Co (space group P63/mmc), (0001) cleavage through a layer of substitutional Mg on Co sites, 4.78 Mg per nm² or 1 per 4 primitive cells of the plane, neutral cell, cut between atomic planes 1.98 Å apart
functional: r²SCAN+rVV10 on rescaled PBEsol geometries
remark: the same calculation in PBEsol missed its lab check
E_seg per Mg atom (bulk → relaxed cleavage surface, negative values weaken cohesion): -1.68 eV
relative change in relaxed cleavage energy compared with the pristine crystal: -25.1 %